{"compound": "Mn3Pd4Zn", "space_group": "I4/mmm", "method": "PBEsol+DMFT", "long-time d-shell moment in the paramagnet (maximum over sites) [μ_B]": 3.957, "largest instantaneous d-electron local moment [μ_B]": 4.039}
{"compound": "VNiGa", "space_group": "P63/mmc", "system": "(10-10) surface, 10.7 Å film", "method": "hybrid DFT (HSE06)", "calculated band gap [eV]": 0.0}
{"compound": "Ni₅O₈", "space_group": "R3̄m", "system": "Cl at the O position (Cl_O) (3-fold site), site fraction 1/16", "method": "DFT (r2SCAN)", "density of states within about 0.4 eV of the Fermi energy [states/eV per atom]": 0.344, "spin polarization ratio near the Fermi energy [%]": 63.99, "total spin moment per cell [μ_B]": 8.998, "max. atomic spin moment m_s [μ_B]": 1.643}
{"compound": "elemental ruthenium (Ru)", "space_group": "R3̄m", "system": "(112̄0) facet, 6.7 Å thin film", "method": "r2SCAN+SOC", "remark": "doubtful: it includes the strain energy of another functional's geometry", "E_surf [J m-2]": 3.4}
{"compound": "Sr₂Au(001) surface", "space_group": "Pnnm", "system": "6.7 Å thin film", "method": "DFT (r2SCAN)", "E_surf [J m-2]": 0.5}
{"compound": "magnesium indium selenide (MgIn₂Se₄)", "space_group": "P4̄2m", "system": "Sb at the Se position (Sb_Se), site fraction 1/16", "method": "rev-vdW-DF2", "calculated widest DOS gap near the Fermi level E_F [eV]": 0.240, "calculated occupied-unoccupied gap [eV]": 0.240}
{"compound": "LiZrPtGa", "space_group": "F-43m", "system": "(110) surface, 11.1 Å film", "method": "DFT (r2SCAN)", "average nearest-neighbor distance ⟨d_NN⟩ [Å]": 2.632, "distance between the top and bottom atomic planes of the slab [Å]": 11.62, "minimum atomic pair distance r_min [Å]": 2.558}
{"compound": "ReOF₂", "system": "neutral O monovacancy (V_O) in a sheet, 32-atom supercell, referenced to the pure elements", "method": "DFT (r2SCAN)", "remark": "doubtful", "defect formation energy [eV]": 4.1}
{"compound": "BaCuCoF₆(100) surface", "space_group": "C2", "system": "5.6 Å thin film", "method": "hybrid DFT (HSE06)", "magnetization M [μB/atom]": 0.4}
{"compound": "huntite (CaMg₃C₄O₁₂)", "method": "hybrid DFT (HSE06)", "a-axis length [Å]": 9.501, "c-axis lattice parameter [Å]": 7.842, "measured": "a = 9.503, c = 7.821 Å (huntite, powder diffraction)"}
{"compound": "V₃Cu₂", "space_group": "I4/mmm", "method": "OFR2", "density of states within about 0.2 eV of the Fermi energy [states/eV per atom]": 0.734}
{"compound": "Rb₂TiCl₄Br₂(100) surface", "space_group": "I4/mmm", "system": "14.3 Å thin film", "method": "MS-PBEl", "calculated E_g (direct) [eV]": 2.340}
{"compound": "PbCd₃Se₂Te₂", "space_group": "Cm", "method": "hybrid DFT (HSE06)", "calculated widest DOS gap near the Fermi level E_F [eV]": 1.528, "calculated occupied-unoccupied gap [eV]": 1.528}
{"compound": "Hf₆Si₂P", "space_group": "P31m", "system": "neutral Si-on-P antisite (Si_P), 54-atom host supercell", "method": "DFT (r2SCAN)", "density of states within about 0.4 eV of the Fermi energy [states/eV per atom]": 0.325}
{"compound": "TaSn₂S₄Se₂", "space_group": "Cm", "system": "sheet, 2L", "method": "rVV10", "energy of cleavage [J m-2]": 0.4}
{"compound": "Hf2Nb2TaTi3C8", "space_group": "P1", "method": "MACE-MPA-0 (machine-learned potential)", "volume [Å³/atom]": 11}